Task: estimate the DFT (PBEsol) result for tetragonal ordered Ge₀.₁₂₅Si₀.₈₇₅ (No. 121).
Answer: harmonic mean of the directional hole effective masses 0.201 m_0

Q: What does DFT (PBEsol) give for GaBP2 (P-4m2) (remark: doubtful: the gap is so narrow that the bands may be inverted)?
A: The harmonic mean of the directional hole effective masses is 0.238 m_0.

Q: What does DFT (PBE) give for a sheet of Cd2PI (on the lattice of Cd2AsI)?
A: The harmonic mean of the directional hole effective masses is 0.114 m_0.

Q: What does r2SCAN meta-GGA give for monoclinic ZrWO₅ (No. 6)?
A: The harmonic mean of the directional hole effective masses is 1.939 m_0.

Q: What does DFT (PBE) give for WMo3S2Te6 (Imm2) (remark: doubtful)?
A: The harmonic mean of the directional hole effective masses is 0.875 m_0.

Task: estimate the PBE+D3(BJ) result for ZnSn3O4 (Pmm2).
Answer: harmonic mean of the directional hole effective masses 0.678 m_0

Q: What does PW91 give for monoclinic ordered AuInS₀.₅Se₁.₅ (No. 5) (remark: doubtful)?
A: The harmonic mean of the directional hole effective masses is 0.414 m_0.

Task: estimate the DFT (PBE) result for tetragonal ordered LiTa₀.₅Nb₀.₅O₃ (No. 83) (P = 6 GPa).
Answer: harmonic mean of the directional hole effective masses 1.803 m_0

Task: estimate the DFT-LDA result for hexagonal ordered Ge₁.₅Si₁.₅N₄ (No. 174) (remark: doubtful).
Answer: harmonic mean of the directional hole effective masses 4.411 m_0

Task: estimate the rev-vdW-DF2 result for orthorhombic Al₃B₃N₅As (No. 38) (remark: doubtful).
Answer: harmonic mean of the directional hole effective masses 1.194 m_0

Q: What does PBE+D3(BJ) give for tetragonal Mg₄AsI₅ (No. 139)?
A: The harmonic mean of the directional hole effective masses is 0.583 m_0.

Task: estimate the r2SCAN meta-GGA result for hexagonal RbAlSiO₄ (No. 173) (remark: doubtful).
Answer: harmonic mean of the directional hole effective masses 1.908 m_0

Q: What does DFT (PBE) give for CaMgTe4 (P21/c)?
A: The harmonic mean of the directional hole effective masses is 0.537 m_0, the Hill shear modulus is 14.68 GPa and the Young's modulus E in the Hill approximation is 38.41 GPa.

Q: What does PBE+D3(BJ) give for hexagonal ordered In₀.₅Ga₀.₅S (No. 187) (under uniaxial strain of -2.25% in the [11̄00] direction)?
A: The harmonic mean of the directional hole effective masses is 0.372 m_0, the strain-induced change in total energy is 3.245 meV atom⁻¹ and the σ (uniaxial, tension positive) is -1.818 GPa.

Q: What does revPBE give for monoclinic BeCd₂ZnSe₄ (No. 6) ((100)-plane biaxial strain: -0.75%)?
A: The harmonic mean of the directional hole effective masses is 0.297 m_0.

Q: What does DFT (PBE) give for Sc3InN4 (P21/m) (-1.5% uniaxial strain along [100])?
A: The harmonic mean of the directional hole effective masses is 0.562 m_0, the strain-induced change in total energy is 2.733 meV atom⁻¹ and the σ (uniaxial, tension positive) is -4.886 GPa.

Task: estimate the DFT (PBEsol) result for orthorhombic Li₃PO₄ (No. 62) ((001)-plane biaxial strain: -3%).
Answer: harmonic mean of the directional hole effective masses 3.076 m_0, strain-induced change in total energy 10.40 meV atom⁻¹ and average in-plane stress (σxx + σyy)/2 (tensile > 0) -5.428 GPa

Q: What does DFT (PBE) give for InGa3P4 (R3m)?
A: The harmonic mean of the directional hole effective masses is 0.205 m_0.

Task: estimate the DFT (PBE) result for a freestanding sheet of SnSSe (εyy = +2.25%, other strain components zero, y in-plane and ⊥ shortest lattice vector).
Answer: harmonic mean of the directional hole effective masses 0.385 m_0, strain-induced change in total energy 3.872 meV atom⁻¹ and in-plane uniaxial stress (+ tensile, − compressive) 1.333 N/m

Task: estimate the r2SCAN meta-GGA result for a freestanding sheet of WSSe (under an in-plane biaxial strain of +2%).
Answer: harmonic mean of the directional hole effective masses 1.707 m_0, strain-induced change in total energy 12.38 meV atom⁻¹ and average in-plane stress σ2D (+ tensile, − compressive) 3.197 N/m

Task: estimate the GLLB-SC result for trigonal ScGaAlN₃ (No. 156) (shear strain of +3.6% between the [11̄00] and [112̄0] directions).
Answer: harmonic mean of the directional hole effective masses 0.719 m_0

Q: What does PBE+D3(BJ) give for trigonal ordered InSe₀.₇₅S₀.₂₅ (No. 156) ((0001)-plane biaxial strain: -1.5%)?
A: The harmonic mean of the directional hole effective masses is 0.216 m_0, the strain-induced change in total energy is 3.844 meV atom⁻¹ and the average in-plane stress (σxx + σyy)/2 (tensile > 0) is -1.275 GPa.

Q: What does DFT (PBE) give for trigonal Al₂InN₃ (No. 164) (remark: doubtful)?
A: The harmonic mean of the directional hole effective masses is 0.780 m_0.

Q: What does DFT (PBEsol) give for Ge3Si5 (Amm2) (remark: doubtful: the gap is so narrow that the bands may be inverted)?
A: The harmonic mean of the directional hole effective masses is 0.163 m_0.

Task: estimate the DFT (PBEsol) result for KNa2AgO2 (I4mm) (remark: doubtful).
Answer: harmonic mean of the directional hole effective masses 1.998 m_0

Task: estimate the r2SCAN meta-GGA result for β-Zn₂V₂O₇ (No. 12) (under uniaxial strain of -2.4% in the [100] direction) (remark: doubtful).
Answer: harmonic mean of the directional hole effective masses 2.752 m_0

Q: What does DFT (PBEsol) give for monoclinic Na₃In₂CoO₆ (No. 12) (remark: doubtful)?
A: The harmonic mean of the directional hole effective masses is 4.488 m_0.

Q: What does DFT (PBE) give for orthorhombic Ba₃B₂N₄ (No. 19) (remark: doubtful)?
A: The harmonic mean of the directional hole effective masses is 3.973 m_0.

Task: estimate the DFT-LDA result for tetragonal PbCaSn₂O₆ (No. 123) (remark: doubtful).
Answer: harmonic mean of the directional hole effective masses 1.836 m_0

Q: What does PW91 give for hexagonal BeLa₂As₂Te (No. 187)?
A: The harmonic mean of the directional hole effective masses is 0.446 m_0.

Task: estimate the DFT (PBE) result for TiSiO4 (Cmmm) (+1% biaxial strain in the (001) plane).
Answer: harmonic mean of the directional hole effective masses 2.110 m_0, strain-induced change in total energy 2.270 meV atom⁻¹ and average in-plane stress (σxx + σyy)/2 (tensile > 0) 3.809 GPa

Q: What does DFT (PBEsol) give for monoclinic InGa₄AlN₆ (No. 8)?
A: The harmonic mean of the directional hole effective masses is 0.486 m_0.